First-principles data

Formula, Space group, Functional, Magnetic moment [Bohr magnetons per atom]
ZnTi2, No. 63, DFT-r2SCAN, 0.2
LaTa2Fe9, R-3m, DFT-r2SCAN, 1.6
NpCa3Na2S6, No. 12, DFT-r2SCAN, 0.0
Cu2AgRb2F7, No. 139, r2SCAN+U, 0.0
VBr4, P-42m, r2SCAN+U+rVV10, 0.0
PdIr5Ti6, No. 12, DFT-r2SCAN, 0.0
AlNi5, No. 12, DFT-r2SCAN, 0.4
CoCr2B2, No. 127, DFT-r2SCAN, 0.9
MnFe2(PO4)2·2H2O, No. 2, r2SCAN+U, 0.0
CrMgPbCl6, No. 9, r2SCAN+U+rVV10, 0.4
CoLu2B6, No. 55, DFT-r2SCAN, 0.1
ScMnCuSe3, No. 11, DFT-r2SCAN, 0.0
Sn4Rh2EuCa, No. 38, DFT-r2SCAN, 0.0
AuMnCr2N, No. 25, DFT-r2SCAN, 0.0
Tc2ReSe4, No. 1, DFT-r2SCAN, 0.1
V4TaSb4, No. 87, DFT-r2SCAN, 0.0
MnLi2S3, No. 12, DFT-r2SCAN, 0.0
Au2Pd3V, No. 12, DFT-r2SCAN, 0.0
Al2NbTi3, No. 164, DFT-r2SCAN, 0.0
UBaTlBr6, No. 163, r2SCAN+U, 0.3
Pt2V4CN, No. 164, DFT-r2SCAN, 0.0
Nb2MnCo3, R-3m, DFT-r2SCAN, 0.0
GaRhNiFe, No. 216, DFT-r2SCAN, 1.0
NiCu2Rb3Cl9, No. 164, r2SCAN+U, 0.0